DFT results

With hybrid DFT (HSE06), we obtain for substitutional germanium on the gallium site adjacent to substitutional lithium on the gallium site (GeGa–LiGa) in wurtzite gallium(III) nitride (charge +1, spin 1, about C1 symmetry, nucleus: Ga with 4 N at 1.92 to 1.96 Å, 1.94 Å from the atom with the most spin) (remark: the isotropic part lacks core polarization) an isotropic ⁶⁹Ga hyperfine coupling a of -51.8 MHz and an axial ⁶⁹Ga hyperfine coupling b (A∥ = a + 2b) of 0.51 MHz. Calculations on substitutional beryllium on the gallium site adjacent to substitutional chlorine on the oxygen site (BeGa–ClO) in β-gallia (charge +1, spin 1/2, on the Ga site with 4 O at a mean 1.84 Å and the O site with 3 Ga at a mean 1.91 Å, about C1 symmetry, nucleus: Ga with 4 O at 1.81 to 1.89 Å, 3.16 Å from the atom with the most spin) with PBEsol on HSE06 geometries (remark: the isotropic part lacks core polarization) yield an isotropic ⁶⁹Ga hyperfine coupling a of -33.3 MHz and an axial ⁶⁹Ga hyperfine coupling b (A∥ = a + 2b) of 0.89 MHz.